DFT results

crystal & space group & case & method & result & measured \\
\hline
(110)-oriented NiSn6Bi surface & C2/m, No. 12 & 17.1-Å-thick slab & r2SCAN+rVV10 & E_vac − EF 4.30 eV & - \\
(100)-oriented VW4Si3 surface & I4/mcm, No. 140 & 9.6-Å-thick slab & HSE06 & calculated E_gap 0.00 eV & - \\
Sb6Te3Se & Pm & - & SG4 & calculated E_gap 0.00 eV & - \\
(10-10)-oriented ScPt3Al2 surface & P6_3/mmc, No. 194 & 3.7-Å-thick slab & HSE06 & calculated E_gap 0.00 eV & - \\
Cu2CdGeS3Te & Cm & (010) surface, 4.0 Å film & HSE06 & calculated E_gap 2.36 eV & - \\
(11-20)-oriented Ir3Co4 surface & R3m, No. 160 & 6.6-Å-thick slab & BEEF-vdW & electronic DOS in a window of about ±0.2 eV centered on the Fermi energy 1.309 states/eV per atom; spin polarisation of the electronic states near the Fermi level -24.89 %; max. atomic spin moment ms 1.849 μ_B & - \\
(10-10)-oriented Pd2NiTe6 surface & P-31m, No. 162 & 6.0-Å-thick slab & PBEsol & surface energy per unit area 0.69 J/m2 & - \\
A15 V3Pd & Pm-3n & - & SevenNet-l3i5 (machine-learned potential) & heat of formation -0.13 eV per atom & - \\
HfSnPtS6 & - & 2D slab & HSE06 & EA 4.69 eV & - \\
ZnSe & Pmmn & (010) surface, 6.1 Å film & HSE06 & E_vac − E_VBM 6.36 eV & ZnSe (phase not stated): ionisation energy 6.82 eV (photothreshold) \\
(110)-oriented Pd3Se surface & Cmcm, No. 63 & 9.1-Å-thick slab & HSE06 & electronic DOS in a window of about ±0.2 eV centered on the Fermi energy 0.329 states/eV per atom & - \\
Ga2Al2PAs3 & Fmm2, No. 42 & neutral V_Al defect, 40 atoms per supercell, pure elements as reference & r2SCAN+rVV10 & defect formation energy 4.75 eV & - \\